First-principles data

When tetraberyllium boride (space group P4/nmm) is calculated with r2SCAN, the Im ε_inter at ħω = 0.5 eV is 2.9, the Im ε_inter at ħω = 0.75 eV is 4.2, the Im ε_inter at ħω = 1 eV is 5.1, the Im ε_inter at ħω = 1.25 eV is 5.5, the Im ε_inter at ħω = 1.5 eV is 6.9 and the Im ε_inter at ħω = 2 eV is 6.9. When Bi2 O8 Pd3 Rh1 (space group P-1) is calculated with r2SCAN, the Fermi-level density of states is 0.26 per eV per atom.